DFT results

Lu3Os4Si13 (Pm-3n), (310)-oriented surface by r2SCAN meta-GGA -> surface energy 1.58 J/m²